DFT results

Calculations on Si3H8 adsorbed on amorphous SiO2 after drying, with exposed, strained Si and a free OH coverage of 1.4 per nm² (1.45 nm² supercell) with ωB97M-V//r²SCAN+rVV10 (remark: not checked against measurements; one patch of a glass that a learned potential made; the slab has a lower form) yield a molecular ΔE_ads (negative for binding) of -0.66 eV.